Simulation summary

| Compound | Symmetry | System | Theory | Remark | Result |
|---|---|---|---|---|---|
| ferroelectric LiNbO₃ | - | substitutional Pd on the Li site (Pd_Li) | DD-RSH-CAM | this charge state isn't settled | distance from the Pd atom to its nearest neighbour, O (charge +5) 1.92 Å; displacement of the Pd atom from the lattice site (charge +5) 0.33 Å; distance from the Pd atom to its nearest neighbour, O (charge +4) 1.91 Å; displacement of the Pd atom from the lattice site (charge +4) 0.30 Å; distance from the Pd atom to its nearest neighbour, O (charge +3) 1.94 Å; displacement of the Pd atom from the lattice site (charge +3) 0.28 Å |
| HfZrO₄ | P1̄, triclinic | substitutional Pd on the Hf site (Pd_Hf), atomically ordered alloy | HSE | - | distance from the Pd atom to its nearest neighbour, O (charge 0) 1.93 Å; displacement of the Pd atom from the lattice site (charge 0) 0.30 Å; distance from the Pd atom to its nearest neighbour, O (charge -1) 1.96 Å; displacement of the Pd atom from the lattice site (charge -1) 0.30 Å; distance from the Pd atom to its nearest neighbour, O (charge -2) 1.96 Å; displacement of the Pd atom from the lattice site (charge -2) 0.79 Å |
| cuprite Cu₂O | - | interstitial Pd (Pdᵢ) | HSE | - | distance from the Pd atom to its nearest neighbour, O (charge +1) 2.34 Å; distance from the Pd atom to its nearest neighbour, O (charge 0) 2.32 Å; distance from the Pd atom to its nearest neighbour, Cu (charge -1) 2.43 Å |
| Zn2SnO4 | P4122 | Pd on Sn's site | DD-RSH-CAM | - | distance from the Pd atom to its nearest neighbour, O (charge -1) 1.99 Å; displacement of the Pd atom from the lattice site (charge -1) 0.03 Å; distance from the Pd atom to its nearest neighbour, O (charge -2) 2.18 Å; displacement of the Pd atom from the lattice site (charge -2) 0.01 Å |